Q: What does r2SCAN meta-GGA give for Pd₃In₂Bi₄ [P4/mmm]?
A: The shear modulus is 9 GPa and the Young's modulus is 25 GPa.

Task: estimate the r2SCAN+U result for AgCoF₄ [Cmmm].
Answer: largest atomic moment 3.03 μB, magnetisation 0.00 T and lead of parallel spins over the best other order -7 meV per magnetic atom